DFT results

Q: What does r2SCAN+rVV10 give for a (110) superlattice of perovskite SrTiO3 and CaHfO3 (1 and 1 cation planes in turn, stress-free, space group Ccc2, pseudocubic axes a ≤ b) (remark: this method missed its lab check; the cell is polar, so this may be a frozen ferroelectric's response; omits the quantum motion that keeps real SrTiO3 non-polar)?
A: The frequency of the a-polarised soft phonon is 100 cm^-1, the soft TO mode frequency for E ∥ b is 100 cm^-1, the soft-mode frequency (E ∥ c) is 174 cm^-1, the relative weight of the soft mode in the phonon part of the permittivity (E ∥ a) is 0.12, the fraction of the b-axis ionic permittivity due to the soft mode is 0.12 and the proportion of the ionic dielectric response along c arising from the soft phonon is 0.10.

Task: estimate the transition-state theory with Eckart tunneling on r2SCAN-D4//ωB97X-D3(BJ) result for the gas-phase insertion pathway from BCl₃ + SiCl₂ to BCl₂SiCl₃ (remark: the same calculation in ωB97M-V missed its lab check on rates; may be far slower at low pressure).
Answer: log₁₀ of the rate coefficient in cm³ molecule⁻¹ s⁻¹ at 100 °C in the high-pressure limit -13.5, log₁₀ of the rate coefficient in cm³ molecule⁻¹ s⁻¹ at 200 °C in the high-pressure limit -13.7, log₁₀ of the rate coefficient in cm³ molecule⁻¹ s⁻¹ at 300 °C in the high-pressure limit -13.8 and log₁₀ of the rate coefficient in cm³ molecule⁻¹ s⁻¹ at 400 °C in the high-pressure limit -13.8